Simulation summary

Hf6MnGe2 in P-62m; DFT (r2SCAN); N_5d(EF) of Hf in states/(eV·Hf atom): 0.63; N_3d(EF) of Mn in states/(eV·Mn atom): 0.41; N_4s(EF) of Ge in states/(eV·Ge atom): 0.004; N_4p(EF) of Ge in states/(eV·Ge atom): 0.077